Computed values

WC predicts that the AgCu(11-20) surface (R-3m) (8.3 Å film) has an average DOS within approximately ±0.2 eV of the Fermi level of 0.322 states/eV per atom. PBE gives a (001)-oriented slab of calcium monosilicide (about 8 Å thick, with Y for the outermost Ca) an average DOS within approximately ±0.2 eV of the Fermi level of 0.461 states/eV per atom. r2SCAN gives the W2MoSi6(010) surface (Fmmm) (7.9 Å film) an average DOS within approximately ±0.2 eV of the Fermi level of 0.470 states/eV per atom. PW91 gives the MoPt2-type VNi2(010) surface (3.5 Å film) an average DOS within approximately ±0.2 eV of the Fermi level of 2.177 states/eV per atom. LDA gives a (110)-oriented slab of cobalt aluminide (about 8 Å thick, with Ga for the outermost Al) an average DOS within approximately ±0.2 eV of the Fermi level of 0.721 states/eV per atom. LDA gives the (11-20) surface of Y2C electride (R-3m) (9.0 Å film) an average DOS within approximately ±0.2 eV of the Fermi level of 1.006 states/eV per atom. PBE predicts that the HfZrSi2(010) surface (Pmc21) (5.3 Å film) has an average DOS within approximately ±0.2 eV of the Fermi level of 1.050 states/eV per atom. PBE gives the PdNiGe2(100) surface (Pmn21) (7.1 Å film) an average DOS within approximately ±0.2 eV of the Fermi level of 0.459 states/eV per atom. PBE gives WVO4 (Cmmm) an average DOS within approximately ±0.2 eV of the Fermi level of 0.455 states/eV per atom, a spin polarization near the Fermi level of 57.11 % and a maximum spin magnetic moment on a single atom of 1.350 Bohr magnetons. PBEsol gives the (11-20) surface of IrPd (R-3m) (8.2 Å film) an average DOS within approximately ±0.2 eV of the Fermi level of 1.489 states/eV per atom. PBEsol predicts that NiAu (C2/m) has an average DOS within approximately ±0.2 eV of the Fermi level of 1.214 states/eV per atom, an average vF of 2.278 10⁵ m/s, a spin polarization near the Fermi level of -61.32 % and a maximum spin magnetic moment on a single atom of 0.411 Bohr magnetons. r2SCAN gives the Ti2SiGe(100) surface (C2/m) (8.7 Å film) an average DOS within approximately ±0.2 eV of the Fermi level of 0.631 states/eV per atom. PBE predicts that a (10-10)-oriented slab of PtSb (about 11 Å thick, with Sn for the outermost Sb) has an average DOS within approximately ±0.2 eV of the Fermi level of 0.453 states/eV per atom. RPBE gives the (100) surface of InBi (P4/nmm) (14.7 Å film) (remark: doubtful) an average DOS within approximately ±0.2 eV of the Fermi level of 0.379 states/eV per atom. PBEsol gives CoNiAl2 (P21) an average DOS within approximately ±0.2 eV of the Fermi level of 0.767 states/eV per atom. LDA predicts that the (010) surface of NbWB2 (Amm2) (4.8 Å film) has an average DOS within approximately ±0.2 eV of the Fermi level of 0.750 states/eV per atom.